Compound, Case, Method, Remark, Result
monoclinic Ga₂O₃, "beryllium–silicon complex (BeGa–SiGa), net charge 0, at the Ga lattice position having 4 O atoms 1.84 to 1.87 Å away", r²SCAN, -, net atomic charge from Bader analysis for one Ga atom 4.5 Å from the center of the defect 1.92 e
"fluorinated wurtzite ZnO(10-10), with 11.9 F per nm²", "Ga atom (in C2H6Ga; bonded to 2 C, and to F and O of the surface) of reacted GaMe3 (split into C2H6Ga (on F and O) and CH3 (on Zn)), coverage 0.75 per nm²", r²SCAN on r²SCAN+rVV10 geometries, "the surface is metastable, as it has a lower form; other products may be lower", "Bader effective charge of gallium in the ground state 1.46 e; QTAIM charge of Ga in the presence of the core hole, including the hole's charge 1.78 e; Bader electrons gained by the adsorbate upon core-hole creation (overestimates the charge transfer) 0.23"
an extra Ga atom in amorphous TiO2, "charge +3, mean over cells", r²SCAN, a learned potential made the glass, Bader net charge q_B of Ga at the initial site of the migration path 2.01 e; total magnetisation at the starting point of the migration path 0.0 Bohr magnetons; distance from Ga to its nearest atom at the start of migration 1.85 Å; strain energy of the amorphous host at the initial state of the hop 3.58 eV